DFT results

formula & space group & system & functional & remark & result \\
\hline
Cd$_3$Hg$_3$SeTe$_5$ & P3m1, No. 156 & $\mathrm{Vac_{Cd}}^{0}$ center (site 2 of 3), 36 atoms per supercell & DFT (PBEsol) & doubtful: the moment doesn't fit the electron count, so bands are partly filled on this k-mesh & net spin moment of the cell 0.652 μB; largest spin moment on one atom 0.076 μB \\
Ca$_3$MoO$_6$ & R$\bar{3}$, No. 148 & $\mathrm{Ta_{Mo}}$ center (site 2 of 2), 1 out of 4 & r2SCAN meta-GGA & - & net spin moment of the cell 1 μB; largest spin moment on one atom 0.125 μB \\
orthorhombic BaSi2 & Pnma & Cu substituting for Si (site 2 of 3), 1 in 16 & DFT-LDA & doubtful & net spin moment of the cell 0.000 μB; largest spin moment on one atom 0.000 μB \\
ilmenite-type ZnSiO$_3$ & - & $\mathrm{Sb_{Si}}$ center, 1 out of 8 & r2SCAN+rVV10 & - & net spin moment of the cell 1 μB; largest spin moment on one atom 0.190 μB \\
Sn$_2$TiO$_4$ & P4$_2$/mbc, No. 135 & $\mathrm{W_{Sn}}$ center, 1 out of 8 & DFT (PBEsol) & doubtful: the moment doesn't fit the electron count, so bands are partly filled on this k-mesh & net spin moment of the cell 0.666 μB; largest spin moment on one atom 0.228 μB \\
Zr$_2$TiVS$_8$ & P$\bar{3}$m1, No. 164 & $\mathrm{Se_{S}}$ center (site 1 of 4), 1 out of 24 & BEEF-vdW & doubtful: the cells may differ in a second way, such as a distortion that only some of them made, so their differences needn't come from the stated change & net spin moment of the cell 3.006 μB; largest spin moment on one atom 1.140 μB \\
AgBGeO4 & I-4, #82 & boron-site zinc, on 1 of 4 sublattice sites & DFT (PBEsol) & doubtful: the moment doesn't fit the electron count, so bands are partly filled on this k-mesh & net spin moment of the cell 0.774 μB; largest spin moment on one atom 0.104 μB \\
6H-Ba$_4$Ta$_2$O$_9$ & P6$_3$/m, No. 176 & $\mathrm{P_{O}}$ center (4-fold site), 1 out of 18 & PBEsol+SOC & - & net spin moment of the cell 1.001 μB; largest orbital moment on one atom, in size 0.005 μB \\
Ba$_3$Hf$_2$O$_7$ & I4/mmm, No. 139 & $\mathrm{Lu_{Hf}}$ center, 1 out of 4 & r2SCAN meta-GGA & doubtful & net spin moment of the cell 0.986 μB \\
Cd$_9$Al$_2$Zn$_{13}$O$_{24}$ & P3, No. 143 & far configuration & SOGGA & doubtful: the moment doesn't fit the electron count, so bands are partly filled on this k-mesh & net spin moment of the cell 0.804 μB; largest spin moment on one atom 0.033 μB \\
Rb$_2$NaAsF$_6$ & Fm$\bar{3}$m, No. 225 & $\mathrm{Mg_{Na}}$ center, 1 out of 4 & r2SCAN meta-GGA & - & net spin moment of the cell 1 μB; largest spin moment on one atom 0.124 μB \\
K$_2$MgH$_4$Cr$_2$O$_{10}$ & P$\bar{1}$, No. 2 & $\mathrm{Br_{O}}$ center (site 3 of 5), 1 out of 20 & DFT (PBEsol) & - & net spin moment of the cell 1 μB; largest spin moment on one atom 0.677 μB \\